r²SCAN+rVV10 predicts that HfTi3Ga2N2 [P3m1] (remark: doubtful: it includes the strain energy of another functional's geometry) has a heat of formation of -1.3 eV atom⁻¹.
PBE0-1/3 predicts that InAl2P2N [Imm2] has a theoretical E_gap of 3.0 eV.
DFT-r2SCAN gives HfZrTi2N4 [Pmmm] a heat of formation of -1.9 eV atom⁻¹.
DFT-r2SCAN gives silicon ditelluride [I-42d] (+1.6% strain along [001], no Poisson relaxation) an avg. NN distance r_NN of 2.532 angstrom, a shortest bond length from Si to its first coordination sphere of 2.532 angstrom and a maximum first-shell Si–neighbour separation r_max of 2.532 angstrom.